Calculated properties

cadmium-doped GaSb containing 10 mol% AlSb, with a dopant concentration of 10^19 cm⁻³, grown at 525 °C and anion share 0.2 / VASP (PBEsol with hybrid band edges) (remark: in holes, at the solubility limit) / base-10 logarithm of the doping limit per cm³: 19.19
CaScGe2 [Pmmn], (001) surface / r2SCAN / surface formation energy: 0.51 J m-2
LaPtGeSi2 [Imm2] / r2SCAN / calculated band gap: 0.00 eV
Er2NiBi2 [P-4m2] / LDA / density: 11.23 g/cm3 / electronic density of states at the Fermi level N(E_F): 0.15 per eV per atom